Crystal  Symmetry  Case  Method  Remark  Result
wurtzite AlN  P63mc  S on N's site next to Sc on Al's site, charge +1  DFT-r2SCAN  such values missed their lab check  N 1s binding-energy shift from the defect-free crystal in the initial-state approximation (average of 3 atoms 2.4 Å from the defect center) 0.09 eV; initial-state N 1s core-level binding energy shift relative to the pristine crystal for an atom 3.6 Å from the defect center 1.21 eV; N 1s binding-energy shift from the defect-free crystal in the initial-state approximation (average of 3 atoms 4.2 Å from the defect center) 0.53 eV
beta-silicon nitride  -  Si–Hf defect pair (SiN–HfSi), charge +3, on the N site with 3 Si at 1.73 to 1.74 Å  DFT-r2SCAN  such values missed their lab check  initial-state N 1s core-level binding energy shift relative to the pristine crystal, averaged over 2 atoms at 2.5 Å from the defect center (lower value of 2 inequivalent site types at that distance) 1.99 eV; average initial-state N 1s core-level shift (CLS, binding-energy scale) from pristine bulk for 2 atoms in the shell 2.5 Å from the defect center, higher in value of the shell's 2 environments 2.63 eV; N 1s binding-energy shift from the defect-free crystal in the initial-state approximation (average of 2 atoms 3.1 Å from the defect center) 1.12 eV; initial-state N 1s ΔBE referenced to the defect-free host (1 atom, distance to defect center 3.3 Å, algebraic minimum over 2 nonequivalent sites at that distance) 2.09 eV; initial-state N 1s core-level binding energy shift relative to the pristine crystal for an atom 3.3 Å from the defect center (higher value of 2 inequivalent site types at that distance) 2.18 eV; initial-state N 1s core-level binding energy shift relative to the pristine crystal, averaged over 2 atoms at 3.4 Å from the defect center (lower value of 2 inequivalent site types at that distance) 1.25 eV